Calculated properties

crystal	space group	theory	result
PbGeSi6	R3m, no. 160	AM05	formation energy 0.17 eV/atom
Au2CaTe2	P-3m1, no. 164	r2SCAN+D3(BJ)	volume 28.0 Å³/atom
ZnCs2H4	I4/mmm, no. 139	LMBJ	calculated smallest direct gap 3.672 eV
LiSe	Immm, no. 71	BLYP	density of states within about 0.2 eV of the Fermi level 0.351 states/eV per atom; mean Fermi velocity 7.069 10⁵ m/s